Calculated properties

TASK gives an O vacancy with 2 La in place of 2 Hf beside it near the interface of amorphous HfO2 on amorphous In2O3 (1.0 Å into the amorphous HfO2 from interface 1) (remark: one site in one model; shallow levels aren't counted) a stable charge state at the VBM of amorphous In2O3 of 2 e and a stable charge q with the Fermi energy at the amorphous In2O3 conduction-band edge of 0.00 e.